DFT results

Task: estimate the PET-OMat-S (machine-learned potential) result for LiBiO₃ (lithium bismuthate) (space group R3c) (at a pressure of 12 GPa).
Answer: V/N 10.9 Å³ per atom

Task: estimate the MACE-MPA-0 (machine-learned potential) result for NaLiAl2S4 (space group C2221).
Answer: bulk modulus K 37 GPa

Task: estimate the PBE result for ordered Sc₀.₂₅Ga₀.₇₅N (space group Pm-3m).
Answer: lowest optical phonon frequency at Γ (imaginary shown as negative) 142.1 1/cm

Task: estimate the r2SCAN result for cubic cesium hexafluoroaluminate (space group Fm-3m) ([110] axis strained uniaxially by +1%) (remark: without LO-TO splitting).
Answer: maximum zone-center phonon frequency (no LO-TO splitting) 566 1/cm